Computed values

Q: What does PBE0-D3(BJ)//ωB97X-D3(BJ) give for Co(CO)2(NO)(PH3) → Co(CO)2(NO) + PH3 (gas phase) (remark: not checked against measurements)?
A: The BDE(0 K) is 1.24 eV.

Task: estimate the transition-state theory on HSE06-D3(BJ)//r2SCAN+rVV10 (no better than guessing on published processes) result for the initial uptake of tetraisopropoxohafnium with no inhibitor on amorphous Si3N4 with 4.3 NH2 and 4.3 NH per 100 Å² versus amorphous SiO2 with 4.1 OH per 100 Å² (at 10 Pa precursor) (remark: r2SCAN+rVV10 missed its lab check on sticking probabilities; first steps on ideal surfaces, not a film's selectivity; one patch of a glass that a learned potential made; the slab has a lower form; this approach missed its lab check on selectivity).
Answer: decadic logarithm of the uptake rate ratio r(Si3N4)/r(SiO2) at 150 °C 0.0, decadic logarithm of the uptake rate ratio r(Si3N4)/r(SiO2) at 250 °C 0.0 and decadic logarithm of the uptake rate ratio r(Si3N4)/r(SiO2) at 350 °C -0.4

Q: What does LAK on r2SCAN geometries give for SiGe (F-43m) with In on 1.56% of the Ge sites (3.7×10²⁰ cm⁻³) (ordered alloy, periodic array of neutral dopants, at the undoped r2SCAN lattice, no spin-orbit coupling) (remark: the same calculation in HSE06 missed its lab check)?
A: The optical effective mass of holes m*_opt is 0.338 m₀ and the bare plasma frequency ωp is 1.22 eV.

Q: What does PBEsol ΔSCF on r2SCAN+rVV10 geometries give for a Ga atom (in CH4GaO; bonded to C and O, and to 2 O of the surface) of the adsorbed product of the step O-GaMe2* + H2O → O-GaMe(OH)* + CH4 (earlier: GaMe3 binds at O-H and loses Me as CH4) on a-InGaZnO4 with OH coverage of 6.9 nm⁻² (0.86 nm⁻² coverage) (remark: its lab check passed, but had no case like this; one small patch, and a learned potential made the glass; the surface is metastable, as it has a lower form; its calibration, in a metal, may not carry over; the product may have lower forms)?
A: The Ga 2p3/2 XPS peak position on a binding-energy scale zeroed at the adsorbate-free surface's vacuum level and calibrated with one measured line is 1122.27 eV.

Task: estimate the PBE0-D3(BJ)//ωB97X-D3(BJ) result for NbCl4(NCO) → NbCl3(NCO) + Cl (gas phase) (remark: not checked against measurements).
Answer: BDE(0 K) 3.00 eV

Task: estimate the HSE06 on r2SCAN geometries result for a Ga atom (bonded to 5 O; 3.34 Å from the defect) at an O vacancy holding one H (charge +1; as H on metal; the missing O was bonded to 1 In and 2 Ga; nearest metals Ga at 1.9 Å, In at 2.5 Å, Ga at 2.9 Å, Ga at 2.9 Å and Ga at 3.3 Å) in amorphous oxide with a metal composition of In:Ga:Zn = 1:4:1 (remark: such values missed their lab check; a learned potential made the glass).
Answer: ⁷¹Ga quadrupolar coupling constant C_Q -23.9 MHz

Task: estimate the rev-vdW-DF2 result for interstitial N in the Ru(0001) subsurface (1.7 N atoms/nm², lowest-energy site within 2.15 Å below the surface) (remark: this method missed its lab check on pure metals).
Answer: formation energy of absorbed N from gas-phase NH3 with 3/2 H2(g) as by-product (negative means exothermic) 1.86 eV and energy relative to adsorbed N 2.24 eV

Task: estimate the r2SCAN+rVV10//rev-vdW-DF2 result for an adlayer of atomic H on Si/Ti-terminated Ti5Si3(0001) (1.44 nm² cell) (remark: not checked against measurements; lies above a mixture of thinner and denser layers in rev-vdW-DF2; run without spin, with rev-vdW-DF2's change with spin added; the program warned about an electronic state).
Answer: average formation energy per adsorbed species at 10.4 per square nanometre, relative to H2 in the gas phase -0.55 eV and average formation energy per adsorbed species at 16.7 per square nanometre, relative to H2 in the gas phase -0.39 eV

Task: estimate the r2SCAN+rVV10 result for the etch step (*O)3GeF + HF(g) → (*O)2GeF2 + *OH (HF breaking the Ge-O back bond; Ge in place of the reacting Si atom) on α-cristobalite SiO2(101) slab terminated by 4.9 single Si–OH groups per nm² of surface (simulation box with 1.63 nm² in-plane area) (remark: charges from the smooth valence density).
Answer: total Bader charge Q of the gas-derived atoms in the TS structure -0.06 e and net Bader charge on the atoms originating from the gas, with the products adsorbed -0.02 e

Task: estimate the r2SCAN+rVV10 result for the reaction Si-H + H2 → Si-H + H2 of one molecule with one Si-H bond in amorphous SiCN:H with a hydrogen content of 39 at.% (simulation cell Si36N22C28H54) (at a representative 1.48 Å Si–H bond, with the attacked Si coordinated by 1 H, 1 N and 2 C, and the leaving H by 1 Si) (remark: the glass is a bond-switching model; an exchange, so it measures only a rearrangement of the glass).
Answer: change in zero-point energy on reaction, from the free gas and the empty glass to the reacted glass and the free by-product 0.00 eV

Task: estimate the r2SCAN + T-matrix and Boltzmann transport result for a Ti dopant on an Al site (TiAl) in cubic AlP (1×10²⁰ cm⁻³ of defects in the +1 charge state, neglecting phonon-carrier scattering) (remark: this method missed its lab check on dopants that give free carriers; the defect's scattering is probably a little low).
Answer: mean inverse phonon lifetime at 1 THz from defect-induced force-constant changes alone 0.14 ns⁻¹, mean inverse phonon lifetime at 1.5 THz from defect-induced force-constant changes alone 0.76 ns⁻¹, mean inverse phonon lifetime at 2 THz from defect-induced force-constant changes alone 2.7 ns⁻¹, mean inverse phonon lifetime at 3 THz from defect-induced force-constant changes alone 18 ns⁻¹, mean inverse phonon lifetime at 4 THz from defect-induced force-constant changes alone 55 ns⁻¹ and mean inverse phonon lifetime at 6 THz from defect-induced force-constant changes alone 49 ns⁻¹

Q: What does transition-state theory on r2SCAN+rVV10 give for the reaction Ru(dmbd)(CO)3 → Ru(dmbd)(CO)2* + CO* (Ru(dmbd)(CO)3 = tricarbonyl(2,3-dimethylbutadiene)ruthenium) at a full inhibitor layer of ethanol (bound by EtOH → C2H5O* + ½ H2; 6.7 per nm²), less one molecule per cell, on clean TiN(100) (A = 1.78 nm², P = 10 Pa) (remark: not checked against measurements; its electronic state is in doubt; the product can fall back, so it assumes a further step that takes 1 s; with estimated vibrations)?
A: The log10 of the site-normalised net rate (s⁻¹) at 150 °C, parallel reactions not considered is -20.0, the log10 of the site-normalised net rate (s⁻¹) at 250 °C, parallel reactions not considered is -19.3 and the log10 of the site-normalised net rate (s⁻¹) at 350 °C, parallel reactions not considered is -18.8.

Q: What does PBE0-D4//rev-vdW-DF2 give for the sublimation Zn2(C5H15N2Si)2(Et)2(s) → Zn2(C5H15N2Si)2(Et)2(g) (C5H15N2Si has SMILES CN(C)[N-][Si](C)(C)C) (molecular crystal, space group P-1, 1 formula unit per primitive cell, an ordered model of a disordered crystal) (remark: the same calculation in rev-vdW-DF2 missed its lab check on differences between like compounds)?
A: The vibrationless sublimation energy Δ_subE at 0 K is 111.4 kJ/mol, the enthalpy of sublimation at 298 K, estimated as the static sublimation energy minus 2RT is 106.5 kJ/mol and the D4 vdW part of the vibrationless sublimation energy is 125.9 kJ/mol.

Q: What does rev-vdW-DF2 give for H transfer from adsorbed cyclo[CH(SiH2)CHCHCHCH] to the Si-terminated PtSi(011) surface (indexed with b < a < c) to form adsorbed cyclo[CH(SiH)CHCHCHCH] (remark: the barrier may be too low, as DFT didn't follow the whole path)?
A: The transition-state Si–H bond length for the bond being broken is 2.31 Å, the ν_imag of the transition state (magnitude, slab frozen) is 299 cm^-1, the net adsorbate charge at the transition state from Bader analysis is -0.99 e and the zero-point energy contribution to the forward activation barrier is -0.10 eV.

Q: What does CCSD(T)-corrected RPA+rSE//r2SCAN+rVV10 give for HfCl4 adsorption on Si(100)-2×1 with a single Cl on each atom of every dimer (undissociated, 0.85 molecules/nm²) (remark: not checked against measurements)?
A: The ΔE_ads (negative means binding) is -0.34 eV.

Task: estimate the r2SCAN+rVV10 result for an unsupported 4-cation-layer HfO2 (110) slab cleaved from the tetragonal P42/nmc phase (Miller indices refer to a 3.6 × 3.6 × 5.2 Å cell, 2 O per 26 Å² cell on each surface replaced by 2 F each) (remark: not checked against measurements; the film left that phase as it relaxed, and what it became depends on the search).
Answer: average nearest-neighbour bond length in cation plane 1 counted inwards from the surface (mean of upper and lower faces) 2.073 Å and average nearest-neighbour bond length in cation plane 2 counted inwards from the surface (mean of upper and lower faces) 2.109 Å

Task: estimate the LAK on r2SCAN geometries result for an O atom (bonded to 2 In and 2 Zn; to 2 In and 1 Zn without the defect; 2.93 Å from the defect) at interstitial H (charge -1; as H on metal; nearest metals Ga at 1.6 Å, Zn at 2.4 Å, In at 2.7 Å, In at 3.3 Å and In at 3.3 Å) in amorphous oxide with a metal composition of In:Ga:Zn = 2:1:1 (remark: such values missed their lab check; a learned potential made the glass; usually not the lowest form at this charge).
Answer: ¹⁷O quadrupole coupling constant (C_Q) 3.52 MHz

Task: estimate the r2SCAN result for P substituting for Si at the coincidence interface of tetragonal MoSi2(110) with Ti-terminated TiN(111) (solute coverage 1 atom per 0.71 nm², 4:9 coincidence cell, 0.1° rotation, TiN strained 0.9% and 0.6%) (remark: not checked against measurements; an idealized interface, with no sites tried inside the TiN; the conductor would break within itself first).
Answer: E_seg,FS (substitutional site in bulk MoSi2, solute on the MoSi2 fracture surface, negative if favourable) -0.43 eV

Q: What does B2GP-PLYP-D3(BJ)//ωB97X-D3(BJ) give for the gas-phase dissociative electron attachment e⁻ + Ge(OEt)4 → Ge(OEt)3⁻ + OEt (remark: not checked against measurements; a structure keeps a stray imaginary mode)?
A: The thermochemical threshold at 0 K is 1.42 eV.

Q: What does B3LYP-D4/C-PCM with no outer waters give for aqueous [Sn(C2H4NO2)(OH)3(H2O)] (distorted octahedral, singlet, ligand bound by 1 amine N and 1 carboxyl O; ligand, in any protonation state: glycinate)?
A: The oxygen–hydrogen bond length for the most positive hydrogen is 0.973 Å, the vibrational ZPE is 350.5 kJ/mol and the Sn coordination number is 6.

Q: What does optB88-vdW//rev-vdW-DF2 give for Zn(C2H5)2 on the (110) surface of molybdenum precovered with 14.3 zinc atoms per nm² (slab area 1.12 × 10⁻¹⁴ cm² per cell) (remark: the same calculation in rev-vdW-DF2 missed its lab check on clean surfaces; an adsorbed state may be short-lived; it may split as it lands)?
A: The adsorption energy relative to that on the clean surface (positive = destabilized) is 0.98 eV.

Q: What does ωB97M-V/SMD//B3LYP-D4 give for the first transition state in the aqueous cleavage of the Si-H bond of Si(GeH3)(SiH3)2-H (a cluster model of SiGe) by HF (3 further explicit waters, etchant at 1 mol/L, associative path; at this point: Si-F forms and 2 H transfers)?
A: The Wiberg bond index of the Si–H bond to the leaving group is 0.91, the partial charge on the central Si from IAO population analysis is 0.38 e, the net atomic charge of the leaving H from IAO population analysis is -0.14 e and the Si-F Wiberg bond order (forming bond) is 0.27.

Q: What does r2SCAN give for the IDB* inversion domain boundary on (10-10) in hexagonal InN (P63mc) (at an electron carrier density ne of 10×10^20 cm^-3) (remark: not checked against measurements)?
A: The fault energy per unit area is 213 mJ/m².

Task: estimate the LDA result for Pca2₁ HfO2 with 6.25% Gd on cation sites, compensated by vacancies on 1.56% of O sites (film orientation (001), biaxial strain -1%, alloy model: one Hf30Gd2O63 SQS, domain state: single, tensor axes: 1 = long axis, 3 = P direction from the fluorite reference) (remark: not checked against measurements).
Answer: elastic stiffness coefficient c11 (Voigt notation) 433 GPa, elastic stiffness coefficient c22 (Voigt notation) 400 GPa, elastic stiffness coefficient c33 (Voigt notation) 404 GPa, elastic stiffness coefficient c23 (Voigt notation) 144 GPa, elastic stiffness coefficient c13 (Voigt notation) 146 GPa and elastic stiffness coefficient c12 (Voigt notation) 188 GPa